hexagonal cobalt (Co) [P6$_{3}$/mmc], constant hydrostatic P = 8 GPa, tension ∥ [2$\bar{1}$$\bar{1}$0], other σ$_{ij}$ relaxed, σ and ε referenced to the state under P alone | PBEsol | bond length d of the most stretched Co–Co pair at a tensile strain of 8.4%: 2.637 Å | bond length d of the most stretched Co–Co pair at a tensile strain of 10%: 2.676 Å